Computed values

NbTi3Si2Ge2 (Pmmm, #47), +1.5% uniaxial strain along [001], other dimensions held | GGA-PBE | computed bandgap: 0.00 eV
Ge2SSe, sheet, +2% biaxial strain in its plane | HSE06@PBE | computed bandgap: 2.24 eV
Ga3AlP4 (Cm, #8) | HSE06@PBE | computed bandgap: 2.20 eV
HfZr2TiSe8 (P-4m2, #115) | HSE06 hybrid DFT | computed bandgap: 0.92 eV
Ga3AlIn2N6 (P31m, #157), +3% uniaxial strain along [1-100] | GGA-PBEsol | computed bandgap: 1.10 eV
cubic perovskite strontium stannate | GGA-PBE | computed bandgap: 1.45 eV; vs experiment: SrSnO3 (orthorhombic perovskite, Pnma): band gap 4.27 eV (indirect)
corundum-type indium(III) oxide | HSEsol | computed bandgap: 2.62 eV; vs experiment: optical gap 3.7 eV (corundum (α))
LaRu3Si2 (P6/mmm, #191) | WC | computed bandgap: 0.00 eV; vs experiment: LaRu3Si2 (phase not stated): band gap 0 eV (a metal, no gap)
GaAlN2 (P3m1, #156), -0.75% uniaxial strain along [11-20] | GW (G0W0 from PBE) | computed bandgap: 4.47 eV
Mg2CdHgTe4 (Cm, #8) | RPBE | computed bandgap: 1.04 eV
Si11C (Pm, #6) | DFT-LDA | computed bandgap: 0.00 eV
WMoSi4 (Cmme, #67), -2% biaxial strain in the (010) plane | GGA-PBEsol | computed bandgap: 0.00 eV